Calculated properties

ωB97M-V//ωB97X-D3(BJ) predicts that the appearance of Cl⁺ from gaseous SbCl2 under electron impact (co-products: SbCl + 2 e⁻) (remark: not checked against measurements) has a minimum energy thermochemically required for the reaction at 0 K of 16.21 eV.
CCSD(T)//ωB97X-D3(BJ) gives the gas-phase dissociative ionization e⁻ + InCl2(OH) → InCl(OH)⁺ + Cl + 2 e⁻ (remark: not checked against measurements) a minimum energy thermochemically required for the reaction at 0 K of 11.65 eV.
PBE0-D3(BJ)//ωB97X-D3(BJ) predicts that dissociative electron attachment to gas-phase TeS2 yielding TeS⁻ + S (remark: not checked against measurements) has a minimum energy thermochemically required for the reaction at 0 K of 0.60 eV.
ωB97M-V//ωB97X-D3(BJ) gives the gas-phase EI fragmentation AlCl2(OCH2CF3) + e⁻ → [OCH2CF3]⁺ (rearrangement ion) + AlCl2 + 2e⁻ (remark: not checked against measurements) a minimum energy thermochemically required for the reaction at 0 K of 12.88 eV.
PBE0-D3(BJ)//ωB97X-D3(BJ) gives the gas-phase dissociative ionization e⁻ + Si(iBu)F2 → Si(iBu)F⁺ + F + 2 e⁻ (remark: not checked against measurements) a minimum energy thermochemically required for the reaction at 0 K of 13.16 eV.
ωB97M-V//ωB97X-D3(BJ) predicts that the reaction TeF4(g) + e⁻ → TeF3⁺(g) + F(g) + 2e⁻ (remark: not checked against measurements) has a minimum energy thermochemically required for the reaction at 0 K of 12.82 eV.
ωB97M-V//ωB97X-D3(BJ) predicts that the gas-phase dissociative electron attachment e⁻ + AlMe2(OSiH3) → AlMe(OSiH3) + CH3⁻ (remark: not checked against measurements) has a minimum energy thermochemically required for the reaction at 0 K of 3.57 eV.
ωB97M-V//ωB97X-D3(BJ) gives the appearance of Cl⁺ from gaseous TaCl2(NH2) under electron impact (co-products: TaCl(NH2) + 2 e⁻) (remark: not checked against measurements; a ground state's spin is unsure; spin-contaminated) a minimum energy thermochemically required for the reaction at 0 K of 17.88 eV.
PBE0-D3(BJ)//ωB97X-D3(BJ) gives the gas-phase dissociative electron attachment e⁻ + MgCl(NHtBu) → Mg(NHtBu) + Cl⁻ (remark: not checked against measurements) a minimum energy thermochemically required for the reaction at 0 K of 1.23 eV.
r2SCAN-D4//ωB97X-D3(BJ) predicts that the reaction (CF3)2CHOH(g) + e⁻ → CF3CHOH(g) + CF3⁺(g) + 2e⁻ (parent molecule: hexafluoroisopropanol) has a minimum energy thermochemically required for the reaction at 0 K of 12.56 eV.
r2SCAN-D4//ωB97X-D3(BJ) predicts that the gas-phase dissociative ionization e⁻ + nBuSH → nPr⁺ (rearranged) + CH2SH + 2 e⁻ (parent molecule: 1-butanethiol) (remark: not checked against measurements) has a minimum energy thermochemically required for the reaction at 0 K of 10.34 eV.
r2SCAN-D4//ωB97X-D3(BJ) gives the gas-phase ion-pair formation e⁻ + AlMe3(AsH3) → AlMe2(AsH3)⁺ + CH3⁻ + e⁻ (remark: not checked against measurements) a minimum energy thermochemically required for the reaction at 0 K of 8.78 eV.
r2SCAN-D4//ωB97X-D3(BJ) gives the gas-phase dissociative electron attachment e⁻ + Si(SiMe3)F3 → Si(SiMe3)F2 + F⁻ (remark: not checked against measurements) a minimum energy thermochemically required for the reaction at 0 K of 3.41 eV.
PBE0-D3(BJ)//ωB97X-D3(BJ) gives the gas-phase dissociative electron attachment e⁻ + Rh(acac) → Rh + acac⁻ (acac: acetylacetonato) (remark: not checked against measurements; a ground state's spin is unsure; an atom's spin-orbit lowering may be too small) a minimum energy thermochemically required for the reaction at 0 K of 0.53 eV.
r2SCAN-D4//ωB97X-D3(BJ) gives the gas-phase dissociative electron attachment e⁻ + InMe2(acac) → InMe2 + acac⁻ (acac: acetylacetonato) (remark: not checked against measurements) a minimum energy thermochemically required for the reaction at 0 K of 1.30 eV.
PBE0-D3(BJ)//ωB97X-D3(BJ) gives the gas-phase ion-pair formation e⁻ + Ru(chd) → Ru⁻ + chd⁺ + e⁻ (chd: 1,3-cyclohexadiene) (remark: not checked against measurements; an atom's spin-orbit lowering may be too small) a minimum energy thermochemically required for the reaction at 0 K of 9.27 eV.
r2SCAN-D4//ωB97X-D3(BJ) gives the gas-phase dissociative ionization e⁻ + SiCl2(SMe) → SiCl(SMe)⁺ + Cl + 2 e⁻ (remark: not checked against measurements) a minimum energy thermochemically required for the reaction at 0 K of 11.59 eV.
ωB97M-V//ωB97X-D3(BJ) gives the gas-phase dissociative electron attachment e⁻ + NbMe → Nb⁻ + CH3 (remark: not checked against measurements; an atom's spin-orbit lowering may be too small) a minimum energy thermochemically required for the reaction at 0 K of 1.82 eV.
CCSD(T)//ωB97X-D3(BJ) predicts that the appearance of H⁺ from gaseous NiHI under electron impact (co-products: NiI + 2 e⁻) (remark: not checked against measurements) has a minimum energy thermochemically required for the reaction at 0 K of 15.75 eV.
r2SCAN-D4//ωB97X-D3(BJ) gives the gas-phase dissociative electron attachment e⁻ + InCl3(thf) → InCl2(thf)⁻ + Cl (thf: tetrahydrofuran) (remark: not checked against measurements) a minimum energy thermochemically required for the reaction at 0 K of 1.21 eV.
ωB97M-V//ωB97X-D3(BJ) gives the gas-phase dissociative electron attachment e⁻ + Hf(MeCp)(NMe2)3 → Hf(MeCp)(NMe2)2⁻ + NMe2 (remark: not checked against measurements) a minimum energy thermochemically required for the reaction at 0 K of 3.91 eV.
B2GP-PLYP-D3(BJ)//ωB97X-D3(BJ) gives the gas-phase ion-pair formation e⁻ + Cu(acac)2 → Cu(acac)⁺ + acac⁻ + e⁻ (acac: acetylacetonato) (remark: not checked against measurements) a minimum energy thermochemically required for the reaction at 0 K of 8.22 eV.
PBE0-D3(BJ)//ωB97X-D3(BJ) predicts that the gas-phase dissociative electron attachment e⁻ + AsH2(NEtMe) → AsH2 + NEtMe⁻ (remark: not checked against measurements) has a minimum energy thermochemically required for the reaction at 0 K of 1.64 eV.
PBE0-D3(BJ)//ωB97X-D3(BJ) predicts that the gas-phase dissociative electron attachment e⁻ + ZnMe2(py) → ZnMe(py) + CH3⁻ (py: pyridine) (remark: not checked against measurements) has a minimum energy thermochemically required for the reaction at 0 K of 2.91 eV.